a (101)-oriented SrP8 surface (P-1, #2) was studied in r²SCAN, where its surface energy equals 0.5 J m-2.
Within r2SCAN+rVV10, Li5YS4 (C2/m, #12) is found to have a volumetric mass density of 2.43 g/cm3, a signed distance to the hull of all other phases (positive above) of 16 meV atom⁻¹ and a cohesive energy of 4.22 eV/atom.
AgCuInGaTe4 (I-4, #82) was studied in r²SCAN, where its high-frequency dielectric constant ε_∞ (r2SCAN) equals 11.02.
Within r2SCAN, with independent particles, Zr6Ru7Ga16 (Fm-3m, #225) is found to have an imaginary part of the film's refractive index at 365 nm of 1.87 and a film n at 365 nm of 2.49.
Within r²SCAN, Hf2(CN2)N2 (P-3m1, #164) is found to have an incompressibility of 179 GPa.
KGe2N3 (Cmc2_1, #36) was studied in a fit to the RPA's screening (on r2SCAN's bands), where its screening wave vector equals 1.38 Å⁻¹.
Within HSE06, BaInGeF (P4/nmm) is found to have a computed band gap of 0.0 eV.
TlTaTeO6 (P312, #149) was studied in r²SCAN, where its volumetric mass density equals 6.71 g/cm3, its signed distance to the hull of all other phases (positive above) equals 87 meV atom⁻¹ and its cohesive energy equals 5.06 eV/atom.